Calculated properties

Calculations on Fe4Ir (I4/m) with r²SCAN yield a real part of the relative permittivity at 633 nm of -2.1 and an absorptive part ε_2 of the complex permittivity for 633 nm light of 22.